First-principles data

A surface Co atom (bonded to 9 Co, and to C of the adsorbate; level with the adsorbate-free surface's top heavy atom; one of 5 alike) beside reacted Pt(MeCp)Me3 (split into C7H10Pt (on Co) and 2 × CH3 (on Co)) on pristine Co(0001) (coverage 1.19 per nm²) was studied in PBEsol ΔSCF on r²SCAN+rVV10 geometries (remark: its lab check passed, but had no case like this; other products may be lower; about the mean of a spin-split line), where its ΔEB(Co 2p3/2) relative to the substrate line equals -0.13 eV.
The reaction O-H* + Ru(acac)3 → O-Ru(acac)2* + Hacac (Ru(acac)3 = tris(acetylacetonato)ruthenium) on amorphous MoO3 with 4.1 × 10¹⁴ OH/cm² (model of Mo native oxide) (1.46 nm² cell, gas at 10 Pa) was studied in transition-state theory on HSE06-D3(BJ)//r²SCAN+rVV10 (remark: r2SCAN+rVV10 missed its lab check on sticking probabilities; an upper limit; from a constrained structure, not a true saddle; one patch of a glass that a learned potential made; with estimated vibrations), where its lg of the reactive collision probability at the surface at 250 °C equals -5.2.